Computed values

1. interstitial S inside the layer in free-standing monolayer 1T-HfS2: dielectric-dependent range-separated hybrid r2SCAN (remark: a further charge may be stable) only stable charge state 0.00 e